LAK on r2SCAN geometries gives a Ga atom (bonded to 4 O; 3.69 Å from the defect) at interstitial H (charge -1; as a hydroxyl; nearest metals Ga at 2.5 Å, Ga at 2.7 Å, In at 2.8 Å, Ga at 3.2 Å and Zn at 3.2 Å) in amorphous InGaZnO4 (remark: such values missed their lab check; a learned potential made the glass; it may ionize in a larger cell; metals trap two of the electrons, and in HSE06 such forms are almost never as stable as charge +1; includes a lasting rearrangement of the glass) a ⁷¹Ga NMR quadrupolar coupling parameter C_Q of 12.8 MHz.